Calculated properties

Task: estimate the DFT-r2SCAN result for Cr2 O6 Sb1 (P4_2/mnm).
Answer: max. atomic spin moment ms 2.570 μ_B